First-principles data

We ran HSE06-D3(BJ)//r2SCAN+rVV10 on a neutral Pb atom on Si's site in clean Si(001) 2×1 surface, four-dimer cell (A = 1.18 nm² per surface cell) (remark: r2SCAN+rVV10 missed its lab check) and found that its segregation energy from the ninth atomic layer to the sixth atomic layer (negative if favourable) is -0.03 eV.